[DFT-PBEsol] Ti2N2O [Cmc21] (remark: doubtful): harmonic mean of the directional hole effective masses = 1.773 m_0
[DFT-PBEsol] BiScSTe2, two-dimensional structure, +3% biaxial strain in its plane: harmonic mean of the directional hole effective masses = 0.358 m_0, total energy per atom referenced to zero strain = 11.10 meV/atom, average in-plane stress σ2D (+ tensile, − compressive) = 2.245 N/m
[DFT-PBEsol] HfZrSe4, sheet, +1.5% uniaxial strain along a shortest lattice vector: harmonic mean of the directional hole effective masses = 0.159 m_0, total energy per atom referenced to zero strain = 1.775 meV/atom, in-plane uniaxial stress (+ tensile, − compressive) = 1.002 N/m
[DFT-PBE] ScCu4In3O8 [C2/m], +1.6% biaxial strain in the (001) plane (remark: doubtful): harmonic mean of the directional hole effective masses = 2.932 m_0